Calculated properties

formula & symmetry & system & functional & remark & net magnetization [μ_B/atom] & experiment \\
\hline
Fe$_{2}$Ir & C2/m & (1 1 0)-oriented surface, 10.5 Å thick & DFT-HSE06 & - & 2.44 & - \\
IrFe$_{6}$Ru$_{2}$ & Immm & - & DFT-PBEsol & doubtful & 0.39 & - \\
Cs$_{2}$IrOCl$_{5}$ & Cmcm & (0 0 1)-oriented surface, 8.6 Å thick & DFT-PBEsol & - & 0.22 & - \\
Sc4CoNi3 & P4/mmm & (110) surface, 11.0 Å film & BEEF-vdW & - & 0.00 & - \\
MoInO$_{4}$ & Cmmm & (0 1 0)-oriented surface, 6.8 Å thick & DFT-r2SCAN & - & 0.17 & - \\
Co$_{8}$Cu & I4/mmm & (0 0 1)-oriented surface, 3.5 Å thick & DFT-HSE06 & doubtful: the cells may be in different spin or electronic states, so their differences needn't come from the stated change & 1.78 & - \\
BaVNiP$_{2}$ & I$\bar{4}$m2 & (1 0 0)-oriented surface, 3.9 Å thick & DFT-HSE06 & - & 0.20 & - \\
IrCoNiAl3 & Amm2 & (010) surface, 6.2 Å film & DFT-HSE06 & - & 0.24 & - \\
vanadium oxydibromide & Immm & sheet, 2 monolayers & DFT (LDA) & - & 0.25 & - \\
Mn$_{2}$FeGa & Fm$\bar{3}$m & (1 1 0)-oriented surface, 6.1 Å thick & DFT-PBEsol & - & 2.00 & - \\
SrNi$_{2}$F$_{6}$ & C2/m & - & TM & - & 0.44 & - \\
LaCrS$_{3}$ & Pnma & (0 1 0)-oriented surface, 3.8 Å thick & r²SCAN+rVV10 & - & 0.60 & - \\
KFeMo$_{2}$O$_{8}$ & P$\bar{3}$m1 & (10$\bar{1}$0)-oriented surface, 14.8 Å thick & DFT-PBEsol & doubtful: two programs disagree under PBEsol & 0.42 & - \\
NiPt2I9 & P321 & - & DFT-PBEsol & - & 0.08 & - \\
MnNi$_{5}$ & P$\bar{6}$2m & (10$\bar{1}$0)-oriented surface, 7.4 Å thick & optB88-vdW & - & 1.11 & - \\
Fe4Co3Pd & I41/amd & (110) surface, 10.2 Å film & DFT-PBEsol & - & 2.12 & - \\
CaIr$_{2}$O$_{6}$ & P$\bar{3}$1m & (10$\bar{1}$1)-oriented surface, 9.9 Å thick & DFT-r2SCAN & doubtful & 0.15 & - \\
PtNi$_{5}$ & P4/mmm & (1 1 0)-oriented surface, 7.3 Å thick & r²SCAN+rVV10 & - & 0.70 & - \\
MgFeAlO4 & Imma & - & optPBE-vdW & not the ground state & 0.71 & MgFeAlO4 (spinel, Fd-3m): saturation moment per atom 0.043 μB \\
SrMnSi & P4/nmm & - & DFT-PBEsol & - & 0.65 & - \\
quaternary Heusler MnRhCoSn & - & (1 1 0)-oriented surface, 8.6 Å thick & DFT (LDA) & - & 1.14 & - \\
VMn$_{3}$Te$_{8}$ & R$\bar{3}$m & sheet, 2 monolayers & DFT-HSE06 & - & 0.89 & - \\
VAlO$_{3}$ & P2$_{1}$/m & (1 0 0)-oriented surface, 9.8 Å thick & r²SCAN+D3(BJ) & not the ground state & 0.40 & - \\
CuNiV$_{2}$O$_{7}$ & Cc & - & HSEsol & - & 0.27 & - \\